Calculated properties

(100)-oriented rutile-type zinc difluoride surface, F-terminated, with Zn beneath, from the bulk band edges
functional: DFT (r2SCAN)
electron affinity: 4.83 eV